Calculated properties

ωB97M-V//ωB97X-D3(BJ) predicts that gaseous SnMe2(NH2) (name: amidodimethyltin) has an energy change on structural relaxation of the cation after vertical ionization of -0.98 eV and an anion relaxation energy (E_relaxed − E_neutral geometry) of -0.61 eV. r2SCAN on r2SCAN+rVV10 geometries predicts that a surface O atom (bonded to 3 Ti; 3.1 Å below the surface's top heavy atom; one of 6 alike) of F-terminated rutile TiO2(110) (terminal F: 5.2 nm⁻², bridging F: 5.2 nm⁻²) (remark: one of several forms of this termination; the surface is metastable, as it has a lower form) has a ground-state q_Bader(O) of -1.15 e and a QTAIM charge of O in the presence of the core hole, including the hole's charge of -0.75 e. r2SCAN gives H in an interstitial position (H_i) in hexagonal TaSi2 (P6222) a point-defect relaxation volume from a 243-site supercell calculation of 2.5 Å³, a minimum interatomic distance between the defect atom and Si of 1.86 Å and a Bader net charge of the hydrogen atom forming the defect of -0.62 e. transition-state theory on optB88-vdW//r2SCAN+rVV10 (no better than guessing on published processes) gives the initial uptake of HfCl4 with no inhibitor on θ-TaN(0001), with a full layer of NH in the places of the next N versus amorphous SiO2 with 4.1 OH per nm² (partial pressure of the precursor: 10 Pa) (remark: r2SCAN+rVV10 missed its lab check on sticking probabilities; first steps on ideal surfaces, not a film's selectivity; one patch of a glass that a learned potential made; the slab has a lower form; this approach missed its lab check on selectivity) a log10 of the uptake rate on NH-covered TaN over that on SiO2 (150 °C) of 0.0, a log10 of the uptake rate on NH-covered TaN over that on SiO2 (250 °C) of 0.0 and a log10 of the uptake rate on NH-covered TaN over that on SiO2 (350 °C) of 0.1. rev-vdW-DF2//r2SCAN+rVV10 gives acetic acid adsorbed on α-cristobalite SiO2(101) with 4.9 Si-CH3 per nm² (coverage 0.61 per nm², intact) (remark: not checked against measurements) a ΔE_ads (negative means binding) of -0.46 eV. LDA on r2SCAN geometries gives the prismatic-plane stacking fault on (11-20) in hexagonal CdSe (P63mc) (displacement vector 1/2[1-101]) (remark: not checked against measurements) a planar fault energy of 245 mJ/m². HSE06 on r2SCAN geometries predicts that slip by 1/3[-12-10] on (10-10) in GaAs (P63mc) (between atomic planes 1.15 Å apart, between its closer planes) (remark: not checked against measurements) has an unstable stacking fault energy γ_usf with in-plane relaxation also allowed of 1652 mJ/m². HSE06 predicts that a Cr substitutional on Ga (Cr_Ga) in β-Ga2O3 (C2/m) (charge 0, spin 3/2, on the Ga site with 6 O at a mean 2.00 Å, about Cs symmetry, nucleus: Ga with 4 O at 1.83 to 1.86 Å, 3.3 Å from the atom with the most spin) (remark: the isotropic part lacks core polarization) has a Fermi contact term for ⁶⁹Ga of 8.86 MHz and an anisotropic part (A∥ − a_iso)/2 of the ⁶⁹Ga hyperfine interaction of 0.77 MHz. r2SCAN gives a freestanding nanowire (growth direction [110], diameter 1.04 nm) of cubic Au (Fm-3m) (14 atoms in one repeat length) (remark: this method missed its lab check on elements' work functions) a Φ of 5.06 eV. r2SCAN with semicore states gives a Zn atom (bonded to 4 O at 2.00 to 2.01 Å) in amorphous InGaZnO4 quenched at 270 K/ps (pristine structure from quench run 3) (remark: such values missed their lab check; a learned potential made the glass) a ⁶⁷Zn C_Q of 17.0 MHz. r2SCAN predicts that substitutional F (F_W) in the off-centre configuration in tetragonal WSi2 (I4/mmm) has a point-defect relaxation volume from a 225-site supercell calculation of 4.1 Å³, a minimum interatomic distance between the defect atom and Si of 1.67 Å, an off-center displacement of the F defect atom of 1.18 Å and a Bader net charge of the fluorine atom forming the defect of -0.95 e. r2SCAN gives a Zn atom (bonded to 4 O; 3.99 Å from the defect) at an O vacancy holding one H (charge +1; as H on metal; the missing O was bonded to 4 In; nearest metals In at 1.9 Å, In at 2.3 Å, In at 2.3 Å, In at 2.4 Å and In at 3.8 Å) in a-In–Ga–Zn–O with cation ratio In:Ga:Zn = 5:1:6 (remark: not checked against measurements; a learned potential made the glass; without the cell's charged background, about 0.2 eV higher per unit of positive charge; with the core hole its sign may differ) an initial-state contribution to the Zn 1s binding energy shift from the average over Zn atoms in the defect-free film of 0.20 eV and a Zn 1s binding energy shift in the initial-state approximation, relative to the same atom without the defect of -0.03 eV. r2SCAN+rVV10 gives polar orthorhombic (Pca21) ZrO2 with Y on 12.5% of the cation sites and Ta on 12.5% of the cation sites (stress-free, one quasi-random Zr24Y4Ta4O64 cell, uniform polarization reversal with oxygen crossing the cation planes, through Pbcm) (remark: this method missed its lab check; real films switch at far lower fields) an intrinsic coercive field from max. dE/dP along the path, forward switching of 13.9 MV/cm and an intrinsic E_c from the steepest slope of the path (backward) of 14.6 MV/cm. PBE0-D3(BJ)//ωB97X-D3(BJ) predicts that gaseous As(OEt) (name: ethoxoarsenic) (remark: not checked against measurements) has a VIE of 8.18 eV, an adiabatic ionisation potential (AIP) of 7.88 eV, an EA_v of 0.70 eV, an adiabatic electron affinity EA_ad of 0.84 eV and a vertical photodetachment energy of the anion of 0.92 eV. r2SCAN+rVV10 gives SiH4 adsorbate on a clean RuO2(110) substrate (molecularly adsorbed at 0.85 per nm²) (remark: the slab's magnetism is unchecked; the slab's magnetism is probably much exaggerated; at best metastable, as a reacted form is lower in r2SCAN+rVV10) a closest bonding distance of adsorbate Si to surface O of 1.82 Å, a closest bonding distance of adsorbate H to surface Ru of 1.75 Å and a largest Si-H bond length change upon adsorption of 0.190 Å. HISS gives near-interface oxygen vacancy in a-Al2O3/a-SiO2 (5.2 Å into the amorphous Al2O3 from interface 1, total charge +1, reaction: H in the O vacancy → the vacancy + H on a nearby anion) (remark: one path at one site in one model; not checked against measurements) a forward activation energy of 3.45 eV. DD-r2SCAN predicts that B in an interstitial position (B_i) in monoclinic HfO2 (spin state with total moment 1 μB for defect charge -2 and 0 μB for defect charge -3, metastable form of the defect at charge -3) (remark: one charge is never the lowest (negative U)) has a ΔQ (-2/-3) of 2.91 amu^½ Å and a peak atomic displacement for the -2/-3 charge-state pair of 0.15 Å. r2SCAN-D4//ωB97X-D3(BJ) gives the gas-phase dissociative electron attachment e⁻ + GeMe3(OtBu) → GeMe3 + OtBu⁻ (remark: not checked against measurements) a reaction threshold energy from thermochemistry at 0 K of 2.06 eV. r2SCAN+rVV10 gives the non-polar Pbcn phase of Hf0.5Zr0.5O2 with 6.25% of the cations replaced by Sc and 1.56% of the O sites vacant for charge compensation (lattice-matched to the polar phase's (001) plane under -2% biaxial strain, own minimum-energy orientation, cation disorder from a single Hf15Zr15Sc2O63 SQS) (remark: not checked against measurements) a calculated E_gap (counting any defect levels) of 4.17 eV. CCSD(T)//ωB97X-D3(BJ) gives the gas-phase dissociative electron attachment e⁻ + GeOF → GeF + O⁻ (remark: not checked against measurements) a reaction threshold energy from thermochemistry at 0 K of 2.64 eV. r2SCAN predicts that near-interface oxygen vacancy in a-Al2O3/a-InGaZn4O7 (layer: amorphous InGaZn4O7, distance from interface 1: 3.7 Å, bonded atoms: 1 In + 3 Zn) (remark: one site in one model; a metastable level in HSE06; the glass itself may hold the carrier; the same calculation in HSE06 missed its lab check) has a thermodynamic charge-state transition energy (+1/0) measured from the valence band top of amorphous InGaZn4O7 of 0.82 eV. r2SCAN gives GaAs (F-43m) with Cd on 6.25% of the Ga sites (1.4×10²¹ cm⁻³) (periodic array of neutral dopants, at the undoped r2SCAN lattice, no spin-orbit coupling) (remark: not checked against measurements) an E_VBM − E_F of the pure host at equal hole concentration with a homogeneous compensating background charge of 0.346 eV. PBEsol gives yttrium-doped HfO2 in the polar Pca2_1 phase, Y on 6.25% of cation sites with compensating V_O on 1.56% of O sites ((001) layer strained biaxially by -1%, random alloy modelled by a single Hf30Y2O63 SQS, no domain walls, long axis as 1 and polarization direction as 3, fluorite taken as the nonpolar reference) (remark: not checked against measurements) an elastic constant C11 of 405 GPa, an elastic constant C22 of 387 GPa, an elastic constant C33 of 394 GPa, an elastic constant C23 of 137 GPa, an elastic constant C13 of 131 GPa and an elastic constant C12 of 173 GPa. PBEsol predicts that the band of the scissor of SbH2 bonded to Si (one mode per cell) at the reacting site after the step SbH3(g) → SbH2* + H* (at two bonded surface atoms (bare Si and bare Si)) on otherwise H-terminated Si(110) (cell area 1.3 nm²) (remark: the product may have lower forms) has a harmonic vibrational frequency of 767 cm^-1.